First-principles data

With LC-ωPBE-D3(BJ)/SMD//B3LYP-D4, we obtain for the aqueous reaction HOCl + SiH3(GeH3) → HCl + SiH3(OGeH3) (undissociated molecules at 1 mol/L in pure water, no explicit solvent) (remark: checked against only a few measurements) a ΔG at 25 °C of -339.6 kJ mol⁻¹.

With DLPNO-CCSD(T)/CBS//B3LYP-D4 plus ωB97M-V/SMD solvation, we obtain for the aqueous reaction NH2OH + H16Si10 (SMILES [SiH2]1[SiH]2[SiH2][SiH]3[SiH2][SiH]1[SiH2][SiH]([SiH2]2)[SiH2]3) → H19NOSi10 (SMILES NO[SiH2][SiH]1[SiH2][SiH]2[SiH2][SiH2][SiH2][SiH]([SiH2]1)[SiH2]2) (1 M undissociated species in pure water, implicit solvent only) (remark: checked against only a few measurements) a ΔG at 25 °C of -15.1 kJ mol⁻¹.

With LC-ωPBE-D3(BJ)/SMD//B3LYP-D4, we obtain for the aq. reaction producing H2SO4 + GeH2(OH)(OGeH3) from S(O)2(OH)(OOH) + GeH2(OH)(GeH3) (1 M undissociated species in pure water, implicit solvent only) (remark: checked against only a few measurements) a ΔG at 25 °C of -394.7 kJ mol⁻¹.

With PBE0-D3(BJ)/SMD//B3LYP-D4, we obtain for the solution reaction H2O2 + TiF3(OSi(OH)3) → TiF3(OOH) + Si(OH)4 (solvent: water) (1 M undissociated species in pure water, implicit solvent only) (remark: checked against only a few measurements) a ΔG at 25 °C of 2.3 kJ mol⁻¹.

With DLPNO-CCSD(T)/CBS//B3LYP-D4 plus ωB97M-V/SMD solvation, we obtain for the aq. reaction producing SiF3(OSiH2F) + H2O from SiF3(SiH2F) + H2O2 (1 M undissociated species in pure water, implicit solvent only) (remark: checked against only a few measurements) a ΔG at 25 °C of -589.9 kJ mol⁻¹.

Calculations on the aqueous reaction SiHF(SiH3)2 + HOCl → HCl + SiF(OH)(SiH3)2 (undissociated molecules at 1 mol/L in pure water, no explicit solvent) with DLPNO-CCSD(T)/CBS//B3LYP-D4 plus ωB97M-V/SMD solvation (remark: checked against only a few measurements) yield a ΔG at 25 °C of -352.9 kJ mol⁻¹.

With DLPNO-CCSD(T)/CBS//B3LYP-D4 plus ωB97M-V/SMD solvation, we obtain for the aqueous reaction H15FSi10 (SMILES F[SiH]1[SiH]2[SiH2][SiH]3[SiH2][SiH]([SiH2]2)[SiH2][SiH]1[SiH2]3) + HOCl → HCl + H15FOSi10 (SMILES F[SiH]1O[SiH]2[SiH2][SiH]3[SiH2][SiH]([SiH2]2)[SiH2][SiH]1[SiH2]3) (1 M undissociated species in pure water, implicit solvent only) (remark: checked against only a few measurements) a ΔG at 25 °C of -415.4 kJ mol⁻¹.

Calculations on the reaction SiF(OH)2(CH3) + H3PO4 → CH4 + SiF(OH)2(OP(O)(OH)2) in water (1 M undissociated species in pure water, implicit solvent only) with r2SCAN-D4/SMD//B3LYP-D4 (remark: checked against only a few measurements) yield a ΔG at 25 °C of -84.6 kJ mol⁻¹.

With DLPNO-CCSD(T)/CBS//B3LYP-D4 plus ωB97M-V/SMD solvation, we obtain for the aq. reaction producing SiH3(CH3) + SiF3(ONH2) from SiF3(CH2SiH3) + NH2OH (1 M undissociated species in pure water, implicit solvent only) (remark: checked against only a few measurements) a ΔG at 25 °C of -67.3 kJ mol⁻¹.

Calculations on the aq. reaction producing SiH3F + SiF3(OH) from SiF3(SiH2F) + H2O (1 M undissociated species in pure water, implicit solvent only) with PBE0-D3(BJ)/SMD//B3LYP-D4 (remark: checked against only a few measurements) yield a ΔG at 25 °C of -119.1 kJ mol⁻¹.

Calculations on the aq. reaction producing Ti(OH)(OOH)(OSiH3)2 + SiH3(OH) from H2O2 + Ti(OH)(OSiH3)3 (1 M undissociated species in pure water, implicit solvent only) with ωB97M-V/C-PCM//B3LYP-D4 (remark: checked against only a few measurements) yield a ΔG at 25 °C of 14.9 kJ mol⁻¹.

With ωB97M-V/SMD//B3LYP-D4, we obtain for the aq. reaction producing SiH3(OH) + SiF(OH)2(CF3) from HF + Si(OH)2(CF3)(OSiH3) (1 M undissociated species in pure water, implicit solvent only) (remark: checked against only a few measurements; the continuum hydrates HF too weakly) a ΔG at 25 °C of -20.2 kJ mol⁻¹ and an electronic energy of reaction of -14.7 kJ mol⁻¹.